Crystal; Space group; System; Functional; Remark; Result
a-SiOCN (11 at.% H, Si40O40N18C10H14 supercell); -; reaction Si-C + H2S → Si-SH + H-C of one molecule with one Si-C bond, single representative site, bond length 1.88 Å, nearest neighbors 2 O, 1 N and 1 C for the attacked Si and 2 H and 2 Si for the leaving C, whose other bonds lie at 106°, 106° and 129° to the breaking bond; PBE0-D3(BJ) on r2SCAN+rVV10 geometries; "barely checked against measurements; the glass is a bond-switching model; probably about 0.2 eV too low, to judge by coupled cluster on molecules"; "transition-state energy (relative to the free gas and the empty glass) 2.40 eV; activation barrier (from the molecule's lowest state beside the bond) 2.03 eV"
Zn at the Rh(111)/α-quartz SiO2(0001) coincidence interface with O-terminated SiO2; -; ground-state interstitial site, one solute per 0.81 nm² of interface, 13:4 surface-cell match, rotation angle 13.9°, SiO2 under -1.5% and -1.5% in-plane strain; r²SCAN; "not checked against measurements; an idealized interface, with no sites tried inside the SiO2"; segregation energy from a substitutional site in bulk Rh (negative if bound) -0.58 eV
[Mo(C4H4O6)(H2O)3]+ in aqueous media; -; "octahedral, quartet, ligand bound by 1 alcohol OH and 2 carboxyl O, protonated at alcohol O and coordinated alcohol O; ligand, in any protonation state: L-tartrate"; B3LYP-D4/C-PCM with 12 explicit outer waters; -; "mean bond length from Mo to the ligand's carboxyl O 2.085 Å; mean bond length from Mo to the ligand's alcohol OH 2.132 Å; mean bond length from Mo to water 2.145 Å; number of hydrogen bonds donated to the outer waters 5; number of hydrogen bonds accepted from the outer waters 4"
HfO2; Pca21; Mg on Hf's site next to interstitial H, charge -1, C1 symmetry, local vibrational mode: the 2nd highest of 2, a bend or wag of H across its bond to O; HSE06 at r2SCAN's lattice; -; harmonic wavenumber 923 cm-1
Si-H oxidation in SiH2(NH2)-H by aqueous HO2⁻ (H-rich nitride or polysilazane cluster model); -; 3 extra explicit H2O, [etchant] = 1 M, multistep oxidation, not the lowest path found; ωB97M-V/C-PCM//B3LYP-D4; "this method missed its lab check; rough, as a constrained structure stands in for a saddle; probably too high, as this functional overestimates saddles with a long O-O bond"; Gibbs energy barrier at 25 °C (largest rise from the reactants or any minimum reached first) 80.8 kJ/mol
β-Ga2O3; -; Ca–vacancy complex (CaGa–VO), CN(O site) = 3 Ga at 1.91 Å on average, CN(Ga site) = 6 O at 2.00 Å on average, total moment 1 μ_B in the 0 charge state and 0 μ_B in the -1 charge state, using the metastable structure of the -1 charge state; HSE06; "one charge is never the lowest (negative U); the host also self-traps holes; such barriers missed their lab check, and real ones can be far lower"; "classical capture barrier from the configuration-coordinate curves (hole capture at charge -1) 0.64 eV; Marcus capture barrier (hole capture at charge -1) 0.69 eV"
diamond cubic Si; -; Ca interstitial (Ca_i), charge 0, spin 1, about C3v symmetry, nucleus: Si with 4 Si at 2.34 to 2.36 Å, 4.56 Å from the atom with the most spin, mean of 6 alike; r2SCAN on HSE06 geometries; "probably depends on the cell's size; rough, as it's sensitive to the k-mesh; the isotropic part lacks core polarization"; "isotropic ²⁹Si hyperfine coupling a -16.0 MHz; axial ²⁹Si hyperfine coupling b (A∥ = a + 2b) 0.11 MHz"
amorphous SiO2 with 4.1 OH per nm²; -; reaction O-H* + SiH3(NiPr2) → O-SiH2(NiPr2)* + H2 (first ligand exchange), 1.45 nm² cell; r2SCAN+rVV10; "this method missed its lab check on barriers; includes a rearrangement after desorption; one patch of a glass that a learned potential made"; overall barrier (largest rise from any state to a later one, desorption included) 1.65 eV